DFT results

| crystal | space group | case | functional | remark | formation energy [eV] |
|---|---|---|---|---|---|
| Al4AsNP2 | Pmm2, no. 25 | V_P (q = 0) (site 1 of 2), 32-site supercell, all Δμ = 0 relative to the elemental phases | PET-OMat-S (machine-learned potential) | - | 3.3 |
| Co2PtV | P4/mmm, no. 123 | Vac_V (q = 0), 32-site supercell, all Δμ = 0 relative to the elemental phases | PET-OMat-S (machine-learned potential) | - | 2.2 |
| Br6Fr2InNa | Fm-3m, no. 225 | Fr_i (q = 0), 30-site supercell, all Δμ = 0 relative to the elemental phases | r²SCAN | - | 1.2 |
| OY4 | Pm-3m, no. 221 | V_Y (q = 0) (14-fold site), 35-atom supercell, Y-rich conditions | TM | doubtful: it includes the strain energy of another functional's geometry | 2.3 |
| Mg3Sc2SiO8 | Cm | neutral Mg vacancy (site 2 of 3), 28-atom cell, from the pure elements | PBEsol | - | 8.6 |
| Pt2ScZn3 | P6/mmm, no. 191 | Sc_Zn (q = 0), 36-site supercell, all Δμ = 0 relative to the elemental phases | r²SCAN+SOC | - | -0.3 |
| Pd4Sb4Zr3 | P1, no. 1 | V_Zr (q = 0) (8-fold site), 33-site supercell, all Δμ = 0 relative to the elemental phases | r²SCAN | - | 2.4 |
| Fe3GeZr2 | P6_3/mmc, no. 194 | V_Zr (q = 0), 36-site supercell, all Δμ = 0 relative to the elemental phases | r²SCAN | - | 2.9 |
| HfMgRh4Zn2 | P4/mmm, no. 123 | V_Hf (q = 0), 32-site supercell, all Δμ = 0 relative to the elemental phases | LDA | doubtful: it includes the strain energy of another functional's geometry | 6.1 |
| GaAlAsSb | P3m1 | neutral Ga-on-Sb antisite (next to 4 Ga), 36-atom cell, from the pure elements | PBEsol | doubtful | 0.9 |
| La2OY2 | P4/mmm, no. 123 | Y_La (q = 0), 30-site supercell, all Δμ = 0 relative to the elemental phases | PBEsol | - | 0.2 |
| Al3B2GaP6 | C2, no. 5 | Al_P (q = 0) (next to 2 Al and 2 B), 36-site supercell, all Δμ = 0 relative to the elemental phases | HSE06 | doubtful: it includes the strain energy of another functional's geometry | 2.5 |
| BrLa5Sb3 | P6_3/mcm, no. 193 | Sb_Br (q = 0), 36-site supercell, all Δμ = 0 relative to the elemental phases | PBEsol | - | 1.7 |
| AsIn5P2Sb2 | Cm, no. 8 | In_P (q = 0), 30-site supercell, all Δμ = 0 relative to the elemental phases | r²SCAN+SOC | doubtful: it includes the strain energy of another functional's geometry | 2.0 |
| ordered Hf2Se0.5S0.5 | P-6m2, no. 187 | Se_S (q = 0), 24-site supercell, all Δμ = 0 relative to the elemental phases | HSE06 | doubtful: it includes the strain energy of another functional's geometry | 0.7 |
| CSi7Sn8 | Cm, no. 8 | C_Si (q = 0) (site 2 of 7), 48-site supercell, all Δμ = 0 relative to the elemental phases | PET-OMat-S (machine-learned potential) | - | 1.9 |
| HfS3SnTe | Cm, no. 8 | S_Te (q = 0) (next to 3 Hf), 24-site supercell, all Δμ = 0 relative to the elemental phases | rev-vdW-DF2 | doubtful: it includes the strain energy of another functional's geometry | -1.3 |
| Cr5MnSi2 | P-4m2, no. 115 | Cr_Si (q = 0), 32-site supercell, all Δμ = 0 relative to the elemental phases | PBEsol | - | 2.2 |
| V2MoAu | P4/mmm | neutral V-on-Au antisite, 32-atom cell, from the pure elements | r²SCAN | - | 0.0 |
| Al2Ca3Pt7 | C2/m, no. 12 | V_Pt (q = 0) (7-fold site), 36-site supercell, all Δμ = 0 relative to the elemental phases | r²SCAN+SOC | doubtful: it includes the strain energy of another functional's geometry | 2.4 |
| C2Ca2Ni | P-3m1, no. 164 | V_Ni (q = 0), 30-site supercell, all Δμ = 0 relative to the elemental phases | r²SCAN+rVV10 | - | 1.7 |
| AgCu2I4 | P-42m, no. 111 | I_i (q = 0), 28-site supercell, all Δμ = 0 relative to the elemental phases | r²SCAN-L | doubtful: it includes the strain energy of another functional's geometry | 0.9 |
| Y2Ni4CuP3 | P-4m2 | neutral Y vacancy, 40-atom cell, from the pure elements | HSE06 | doubtful: it includes the strain energy of another functional's geometry | 5.0 |
| Se2Te4Zr3 | P-3m1, no. 164 | V_Zr (q = 0) (next to 6 Te), 36-site supercell, all Δμ = 0 relative to the elemental phases | MACE-MPA-0 (machine-learned potential) | doubtful: it includes the strain energy of another functional's geometry | 4.6 |
| Ge6Mo3Si2Ta | Pm, no. 6 | V_Mo (q = 0) (next to 7 Ge and 2 Si), 24-site supercell, all Δμ = 0 relative to the elemental phases | r²SCAN | - | 3.1 |
| ordered AlP0.5As0.5 | R3m, no. 160 | V_As (q = 0) (site 4 of 4), 48-site supercell, all Δμ = 0 relative to the elemental phases | MACE-MPA-0 (machine-learned potential) | - | 3.3 |
| IrPt7 | Fm-3m, no. 225 | Pt_Ir (q = 0), 32-atom supercell, Ir-rich conditions | r²SCAN+SOC | doubtful: it includes the strain energy of another functional's geometry | -0.5 |
| H2ZnSO5 | C2/c | neutral O vacancy (next to 1 H and 1 S), 36-atom cell, from the pure elements | PBEsol | - | 3.0 |
| bismuth selenobromide | - | Bi_Br (q = 0) in a sheet, 36-site supercell, all Δμ = 0 relative to the elemental phases | HSE06 | - | 2.8 |
| Ag7Au5 | Pmm2, no. 25 | V_Ag (q = 0) (site 2 of 5), 36-atom supercell, Ag-rich conditions | LDA | doubtful: it includes the strain energy of another functional's geometry | 1.6 |
| Hf2Ir5Pt | Pbam | neutral H interstitial, 32-atom cell, from the pure elements | HSE06 | doubtful: it includes the strain energy of another functional's geometry | 0.0 |
| HIOPb | C2/m, no. 12 | V_I (q = 0), 32-site supercell, all Δμ = 0 relative to the elemental phases | rVV10 | - | 3.1 |